| Crystal | Case | Method | Bond length B-P (at the defect, 64-site cell, one k-point) [Å] |
|---|---|---|---|
| alpha-germanium | substitutional phosphorus atom next to a substitutional boron atom, experimental lattice constants, q = 0, C_3v point group | RPBE | 2.053 |